a-Si3N4 with 4.3 NH2 sites and 4.3 NH sites per nm² of surface, surface N atom (bonded to 2 H and Si, and to Hf of the adsorbate; 0.1 Å above the adsorbate-free surface's top heavy atom) beside intact adsorbed HfCl4, adsorption density 0.86 nm⁻² by r2SCAN on r2SCAN+rVV10 geometries (remark: one small patch, and a learned potential made the glass; the surface is metastable, as it has a lower form) -> ground-state Bader charge of N -1.62 e, Bader charge on core-ionised N, counting the hole's positive charge -1.48 e